Calculated properties

Ti substituting for Mo in amorphous MoN, mean across local environments, one per site / RPBE on r²SCAN geometries (remark: not checked against measurements; a learned potential made the glass; sites were chosen for an easy hop of the host's atom) / migration barrier into a neighboring Mo vacancy 0.99 eV
Mo3 cluster on Cu(100), adsorbed without reacting with the surface / PBEsol (remark: the same calculation in r2SCAN+rVV10 missed its lab check) / energy of the heaped or upright form less the flat-lying form 1.64 eV
beta-Si3N4, Si on the N site complexed with the N vacancy, charge +1, spin 1/2, on the N site with 3 Si at a mean 1.73 Å and the N site with 3 Si at a mean 1.74 Å, about C1 symmetry, nucleus: Si with 2 N at 1.79 to 1.82 Å and 1 Si at 2.22 Å, 2.62 Å from the atom with the most spin / DD-PBE0 on HSE06 geometries / atomic spin population (Voronoi partitioning) 0.162 electrons
a free-standing (-101) film of 8 cation layers cut from monoclinic (P21/c) HfO2, with 3 HF taken up on each face per 35 Å² cell / one-shot HSE06 on r²SCAN+rVV10 orbitals and geometries (remark: this method missed its lab check; sensitive to the arrangement of H; the k-mesh can miss a band edge) / depth of the bulk valence band maximum below the average of the two surface vacuum levels 8.75 eV
ZrN [Fm-3m], anion-centered coherent twin boundary (CTB) on (111) / r2SCAN (remark: not checked against measurements) / planar fault energy 1022 mJ/m²
amorphous indium zinc oxide with an atomic In:Zn ratio of 1:1, O atom (bonded to 3 In and 1 Zn; 3.74 Å from the defect) at an O vacancy holding one H (charge +1; as H on metal; the missing O was bonded to 1 In and 3 Zn; nearest metals Zn at 1.9 Å, In at 1.9 Å, Zn at 2.1 Å, Zn at 2.6 Å and Zn at 3.3 Å) / LAK on r²SCAN geometries (remark: such values missed their lab check; a learned potential made the glass) / ¹⁷O quadrupole coupling C_Q (eQV_zz/h) -2.87 MHz
bare TiN(100), reaction Mo(NMe2)4 → C8H23MoN4* + H* (by C-H scission, on the surface's metal atoms; Mo(NMe2)4 = tetrakis(dimethylamido)molybdenum) at a full inhibitor layer of butanethiol (bound by BuSH → C4H9S* + ½ H2; 5.6 per nm²), 1.78 nm² cell, gas at 10 Pa / transition-state theory on rev-vdW-DF2//r²SCAN+rVV10 (remark: not checked against measurements; from a constrained structure, not a true saddle; its electronic state is in doubt; the final products' energy is unknown; the reference layer relaxed to a lower form; with estimated vibrations) / log10(net TOF / s⁻¹) at 150 °C, without competing reactions -78.1 / log10(net TOF / s⁻¹) at 250 °C, without competing reactions -64.5 / log10(net TOF / s⁻¹) at 350 °C, without competing reactions -55.2
clean GaAs(001)-c(4×4)β, reaction As4(g) → As4* (adsorption of a growth species), 1.28 nm² cell / HSE06-D3(BJ)//r²SCAN+rVV10 (remark: not checked against measurements) / adsorption energy (negative values indicate binding) -0.98 eV
H-terminated Ge(110) (one H per surface Ge atom), etch step (*Ge)(*GeH)2GeH + H2O(g) + H2O(g) → (*Ge)(*GeH)GeH(OH) + *GeH2 + H2O(g) (H2O breaking the Ge-Ge chain bond, with a second H2O as the proton's relay), lateral cell size: 1.36 nm² / RPBE//r²SCAN+rVV10 (remark: r2SCAN+rVV10 missed its lab check on barriers) / activation energy from the adsorbed state 2.40 eV / ΔE_TS vs. isolated reactants 2.31 eV / reverse barrier height measured from the adsorbed product state 0.94 eV
nitrogen substituting for oxygen in amorphous InGaZnO4, oxygen position formerly bound to one gallium (1.91 Å) and three indium atoms (2.14, 2.26, 2.33 Å) / HISS (remark: a learned potential made the glass; not checked against measurements, and a related check on crystals missed; one site in one model) / reaction energy for filling the oxygen vacancy with ½N2 (charge state 0 → -1, Fermi level at the CBM, negative if favorable) -0.87 eV / reaction energy for filling the oxygen vacancy with ½N2 (charge state +2 → -1, Fermi level at the CBM, negative if favorable) -1.23 eV
Ti(CH3) adsorbate on the silicon-terminated (111) face of TiSi2 in the C54 structure / rev-vdW-DF2 / net Bader charge of the adsorbate 0.85 e / adsorption-induced work function shift Δφ for a surface area of 1.36 nm² per adsorbate -0.05 eV / ω_max of the adsorbate (harmonic) 3010 cm-1
W_6 adsorbed on pristine β-Mo2N(001) / PBEsol (remark: the same calculation in r2SCAN+rVV10 missed its lab check; reactions weren't searched for, so a lower one may exist) / energy difference E(surface bonds broken) − E(lowest intact form) -0.42 eV
clean Ru(0001) surface, MoO2Br2 adsorbed, A = 1.01 nm², P = 10 Pa / transition-state theory on rev-vdW-DF2//r²SCAN+rVV10 (remark: this method missed its lab check on desorption; the adsorbed molecule has a nearly broken bond) / lg θ_eq for molecular adsorption at 250 °C, with no reactions considered 0.0
the fourth transition state in the aqueous cleavage of the Si-O bond of Si(OSiH3)(OH)2-OSiH3 (a cluster model of SiO2) by water (helped by F⁻), 3 further explicit waters, etchant at 1 mol/L, associative path; at this point: Si-O breaks / ωB97M-V/SMD//B3LYP-D4 / Si-O WBO (bond to leaving group) 0.23 / IAO charge on the central Si atom 1.88 e / IAO-derived partial atomic charge on the O being displaced -0.87 e
gas-phase ion-pair formation e⁻ + MoO2Cl2(OMe2) → MoO2Cl2⁻ + Me2O⁺ + e⁻ / PBE0-D3(BJ)//ωB97X-D3(BJ) (remark: not checked against measurements) / minimum energy thermochemically required for the reaction at 0 K 7.40 eV
a-Al2O3 (7.2 OH/nm²), MoCl5 adsorbed on a full inhibitor layer of ethanol (bound by EtOH + OH* → C2H5O* + H2O; 5.4 per nm²), less one molecule per cell,, 1.11 nm² periodic slab model / transition-state theory on r²SCAN+rVV10 (remark: not checked against measurements; one patch of a glass that a learned potential made; the slab has a lower form; with estimated vibrations) / Arrhenius activation energy E_a,des for desorption of the intact molecule, T = 400 °C 0.84 eV / log10 of the prefactor of molecular desorption in s⁻¹ at 400 °C 19.4 / log10 of the molecular desorption rate constant in s⁻¹ at 250 °C 11.3 / log10 of the molecular desorption rate constant in s⁻¹ at 400 °C 13.1